First-principles data

Within r²SCAN+rVV10, La2CeBr6 (space group C2/m) is found to have a formation enthalpy of -1.97 eV per atom.